formula & space group & functional & result \\
\hline
TiZrSnC & P-6m2 & hybrid DFT (HSE06) & formation energy -0.86 eV atom⁻¹ \\
TaSnSSe3 & P3m1 & optB88-vdW & V/N 23.8 Å^3/atom \\